{"compound": "AgCd₂AlS₄ (silver cadmium aluminum sulfide)", "space_group": "Ama2, No. 40", "method": "HSEsol", "remark": "doubtful: it includes the strain energy of another functional's geometry", "ΔE relative to the I4̄2m configuration [meV per atom]": 64.57}
{"compound": "ZnRb₂GeSe₄", "space_group": "P4₂/mcm, No. 132", "method": "LAK", "remark": "doubtful: it includes the strain energy of another functional's geometry", "ΔE relative to the I4̄2m configuration [meV per atom]": 149.0}
{"compound": "LiCuAg₂Cl₄ (lithium copper silver chloride)", "space_group": "Pmm2, No. 25", "method": "DFT-HSE06", "ΔE relative to the I4̄2m configuration [meV per atom]": 0.000}
{"compound": "MgTl₂HfTe₄ (magnesium thallium hafnium telluride)", "space_group": "P4/nbm, No. 125", "method": "SCAN", "remark": "doubtful: it includes the strain energy of another functional's geometry", "ΔE relative to the I4̄2m configuration [meV per atom]": 4.580}
{"compound": "Cu₂CdSnTe₄ (copper cadmium tin telluride)", "space_group": "P1, No. 1", "method": "DFT-HSE06", "remark": "doubtful: it includes the strain energy of another functional's geometry", "ΔE relative to the I4̄2m configuration [meV per atom]": 72.10}
{"compound": "SnHg₃S₄ (tin mercury sulfide)", "space_group": "Pmm2, No. 25", "method": "DFT-r2SCAN", "remark": "doubtful: it includes the strain energy of another functional's geometry", "ΔE relative to the I4̄2m configuration [meV per atom]": 2.421}
{"compound": "Mg₂CuGaSe₄ (magnesium copper gallium selenide)", "space_group": "Aem2, No. 39", "method": "LAK", "remark": "doubtful: it includes the strain energy of another functional's geometry", "ΔE relative to the I4̄2m configuration [meV per atom]": 12.38}
{"compound": "Cu2InAlSe4", "space_group": "Ama2", "method": "DFT-r2SCAN", "ΔE relative to the I4̄2m configuration [meV per atom]": 35.66}